DFT results

Task: estimate the optB86b-vdW on r2SCAN geometries result for Li migration by the vacancy mechanism in Nb4N3 (I4/mmm) (on Nb's site, paired with a vacancy of Nb) (remark: not checked against measurements).
Answer: solute-vacancy binding energy (positive if they attract) -0.02 eV

Q: What does RPBE on r2SCAN geometries give for Sc diffusion by exchange with a vacancy in MoN (Pnma, orthorhombic) (on the Mo site, paired with a V_Mo, axes b < c < a) (remark: not checked against measurements; the perfect host can distort, which makes this less sure; a structure wasn't relaxed in its final electronic state)?
A: The solute-vacancy binding energy (positive if they attract) is 0.44 eV.

Task: estimate the PBEsol on r2SCAN geometries result for Rh migration by the vacancy mechanism in TaN (P-62m) (on Ta's site, paired with a vacancy of Ta) (remark: not checked against measurements; may not be converged with the cell's size).
Answer: solute-vacancy binding energy (positive if they attract) -0.06 eV

Q: What does RPBE on r2SCAN geometries give for Ir diffusion by exchange with a vacancy in Mo2C (Pbcn, orthorhombic) (Mo-site substitution plus Mo vacancy, a < c < b cell convention) (remark: not checked against measurements)?
A: The solute-vacancy binding energy (positive if they attract) is 0.44 eV.

Task: estimate the PBEsol on r2SCAN geometries result for Cu diffusion by exchange with a vacancy in AlRh (Pm-3m, cubic) (on the Al sublattice, in a pair with one Al vacancy) (remark: not checked against measurements).
Answer: solute-vacancy binding energy (positive if they attract) -0.14 eV

Task: estimate the PBEsol on r2SCAN geometries result for In migration by the vacancy mechanism in Ni2Al3 (P-3m1) (on Al's site, paired with a vacancy of Al) (remark: not checked against measurements; the host rearranges differently round the pair and the lone vacancy; in the lowest pair an atom of Ni has filled the Al vacancy and left its own site empty).
Answer: solute-vacancy binding energy (positive if they attract) 0.57 eV

Task: estimate the DFT-r2SCAN result for Sb diffusion by exchange with a vacancy in AlSc (Pm-3m, cubic) (on the Sc sublattice, in a pair with one Sc vacancy) (remark: not checked against measurements; may not be converged with the cell's size; the host rearranges differently round the pair and the lone vacancy; in the lowest pair an atom of Al has filled the Sc vacancy and left its own site empty).
Answer: solute-vacancy binding energy (positive if they attract) 0.96 eV

Q: What does optB86b-vdW on r2SCAN geometries give for Ni diffusion by exchange with a vacancy in Al3Ru2 (I4/mmm, tetragonal) (on the Ru sublattice, in a pair with one Ru vacancy) (remark: not checked against measurements)?
A: The solute-vacancy binding energy (positive if they attract) is 0.23 eV.